When a niobium-on-hafnium substitution (site 1 of 2) in orthorhombic Hf2GeSiO8 (Cmm2, #35) (1/8 substitution) is calculated with DFT (PBEsol), the net magnetic moment of the simulation cell (spin only) is 1 Bohr magnetons. We ran HSE12 on tetragonal La8Rh5Co (I-4, #82) and found that its DOS within ~0.4 eV of EF is 0.417 states/eV per atom. When a chlorine-on-sulfur substitution (next to 2 Cd and 2 Zn) in monoclinic Cd3Zn3S2Se4 (Pm, #6) (1/4 substitution) is calculated with DFT (PBEsol), the substitution energy is 0.89 eV. We ran hybrid DFT (HSE06) on the (110) tetragonal Sc5As4S surface (I4/m, #87) (12.0 Å thick layer) and found that its WF is 3.79 eV. When monoclinic La2YIn3Se6 (C2/m, #12) is calculated with SevenNet-l3i5 (machine-learned potential), the cell volume per atom is 31.9 Å³ per atom. When a lead-on-silicon substitution in tetragonal CaIr2Si (I41/amd, #141) (1/8 substitution) is calculated with BEEF-vdW, the DOS within ~0.4 eV of EF is 0.470 states/eV per atom. When the (101) tetragonal ScV2Ga4 surface (I4/mmm, #139) (4.0 Å thick layer) is calculated with DFT (PBEsol), the WF is 4.64 eV. When the (010) orthorhombic Ca2ZrO4 surface (Pbam, #55) (9.8 Å thick layer) is calculated with WC (remark: doubtful: it includes the strain energy of another functional's geometry), the surface formation energy is 1.27 J m⁻².